Computed values

crystal  symmetry  method  average electron effective mass [m_e]
C5H4MgN2O5  P21  r²SCAN+rVV10  8.40
orthorhombic Cs2Ag2HfTe4  C222  r²SCAN+rVV10  0.55
rhombohedral Ba2BiBr  R-3m  r²SCAN+rVV10  0.41
monoclinic InRuF6  C2/m  r²SCAN+rVV10  45.00
GeSi  P-3m1  r2SCAN  0.23
triclinic Sb4O7  P-1  r2SCAN  1.00
scheelite-type DyNbO4  -  r2SCAN  3.00
tetragonal Cs2SrSnO4  I-4  r2SCAN  0.43
Ca2YAgSe4  P2/m  r²SCAN+rVV10  0.47
hexagonal Y3NiAlS7  P6_3  r2SCAN  6.90
monoclinic SrSn3Se4  Pm  r²SCAN+rVV10  0.27
orthorhombic Na3TlCl4  Pmmm  r²SCAN+rVV10  0.63
hexagonal AuAlS2  P6_3/mmc  r2SCAN  0.32
monoclinic CaGdAgS3  C2/m  r2SCAN  0.47
RbTlCu2Br4  I222  r²SCAN+rVV10  2.70
trigonal Gd2O2(CN2)  P-3m1  r2SCAN  6.40
hexagonal K3Si(NO3)F6  P6_3/mmc  r2SCAN  7.80
LiBF4·H2O  Pnna  r2SCAN  0.66
cubic Rb2NaWF6  Fm-3m  r²SCAN+U  0.51
Tl2SeBr2Cl4  I4/m  r²SCAN+rVV10  0.51
monoclinic MnVI4  P2/m  r²SCAN+U+rVV10  1.80
triclinic RbPa2Br8  P-1  r²SCAN+rVV10  2.70
Bi3CrSe6  P21/m  r²SCAN+rVV10  0.69
triclinic C10H12N2NiO6S2  P-1  r²SCAN+rVV10  7.70